First-principles data

According to N12, a Co atom occupying a Ni lattice site (CoNi) in Ir1 Ni3 Si4 [R3] (1 out of 12) has a mean density of states in a window of roughly ±0.4 eV centred on EF of 0.298 states/eV per atom.
According to MS1, a neutral Si vacancy in CaAu6Si2 [P4/mmm] (36-atom cell) has a mean density of states in a window of roughly ±0.4 eV centred on EF of 0.314 states/eV per atom.